Q: What does hybrid DFT (HSE06) give for the sulfur-aluminum pair (SSi–AlSi) in c-elemental silicon (charge 0, spin 1/2, about Cs symmetry, nucleus: Si with 4 Si at 2.35 to 2.36 Å, 3.65 Å from the atom with the most spin, mean of 2 alike)?
A: The ∫(ρ↑ − ρ↓) dV over the atom's Voronoi cell is 0.028 electrons, the site-projected net spin of s character (PAW sphere) is 0.004 electrons, the net p-electron spin within the atom's projector augmented-wave sphere is 0.004 electrons and the d-orbital spin population in the atom's PAW sphere is 0.002 electrons.